Simulation summary

Formula	Space group	System	Theory	Result
CdLi2SiSe4	I-4	uniaxial ε_[100] = -2.4%, ε⊥ = 0	HSE06	lowest ω_opt(Γ) (< 0 if imaginary) 58.99 cm-1
ZnO (zinc(II) oxide)	P3m1	+2.4% equibiaxial strain in (0001)	HSE06	lowest ω_opt(Γ) (< 0 if imaginary) 63.46 cm-1
Ba2BiSbO6	R-3	-	PBEsol	lowest ω_opt(Γ) (< 0 if imaginary) 19.86 cm-1
cesium thallium vanadium selenide Cs2TlVSe4	I-42m	-	MACE-MPA-0 (machine-learned potential)	lowest ω_opt(Γ) (< 0 if imaginary) 10.55 cm-1
ordered BaS0.25Se0.75	Cmmm	-2.4% equibiaxial strain in (100)	r2SCAN	lowest ω_opt(Γ) (< 0 if imaginary) 50.50 cm-1; relative permittivity εr (electronic contribution, averaged over directions) 4.744; zero-frequency electronic refractive index (directional average) 2.178
ScO2 (scandium dioxide)	C2/m	+3% [100] uniaxial strain	HSE06	lowest ω_opt(Γ) (< 0 if imaginary) 205.5 cm-1
Bi2H2ClI3	P3m1	-	LDA	lowest ω_opt(Γ) (< 0 if imaginary) -243.5 cm-1
intermetallic Sr2Zn2Al	Immm	-	HSE06	lowest ω_opt(Γ) (< 0 if imaginary) 80.78 cm-1